Simulation summary

With r2SCAN meta-GGA, we obtain for a (0001) film of Mn3Ir (about 8 Å thick) a work function φ of 5.1 eV.
Calculations on a (101)-oriented surface of Ta2Si (ditantalum silicide) (I4/mcm) (9.7 Å thin film) with PW91 yield a work function φ of 4.2 eV.
With AM05, we obtain for a (11-20)-oriented surface of ZrMoCN (P3m1) (9.0 Å thin film) a work function φ of 3.2 eV.
Calculations on a (11-20)-oriented surface of β-molybdenum diboride (7.5 Å thin film) with DFT (PBEsol) yield a work function φ of 4.9 eV.
Calculations on a (100)-oriented surface of NbWSi4 (C2/m) (12.1 Å thin film) with DFT (PBE) yield a work function φ of 4.3 eV.
With r2SCAN meta-GGA, we obtain for a (010)-oriented surface of Fe3CoPdNi (Amm2) (5.5 Å thin film) a work function φ of 4.6 eV.
With DFT (PBEsol), we obtain for the (001) surface of Ta2MoSi6 (C222) (19.6 Å film) a work function φ of 4.0 eV.
Calculations on a (010)-oriented surface of TiPdSi2 (Pmc2_1) (9.6 Å thin film) with DFT (PBE) yield a work function φ of 4.6 eV.
With r2SCAN meta-GGA, we obtain for a (100)-oriented surface of Ag2NiSn (Pmn2_1) (4.6 Å thin film) a work function φ of 4.3 eV.
Calculations on a (100)-oriented surface of K2Au3 (Immm) (4.8 Å thin film) with DFT (PBE) yield a work function φ of 3.5 eV.
Calculations on a (100)-oriented film of WMoSi4 (film thickness ca. 8 Å, Miller indices {001} in the underlying tetragonal lattice, As substitution at the outermost Si positions) with DFT (PBEsol) yield a work function φ of 4.8 eV.
With DFT-LDA, we obtain for a (100)-oriented surface of Cu3Ti-type Cu3Sn (8.5 Å thin film) a work function φ of 4.8 eV.
With DFT (PBE), we obtain for a (110)-oriented surface of MoNi4 (I4/m) (4.1 Å thin film) a work function φ of 4.6 eV.
Calculations on the (001) surface of B20 MnSi (P213) (4.5 Å film) with WC yield a work function φ of 4.3 eV.
With DFT (PBE), we obtain for a (001)-oriented surface of PtBiTe (P2_13) (13.5 Å thin film) a work function φ of 4.3 eV.
Calculations on a sheet of ZrTiSe3Te (Pm) (5 layers) with PBE+D3(BJ) (remark: doubtful) yield a work function φ of 5.0 eV.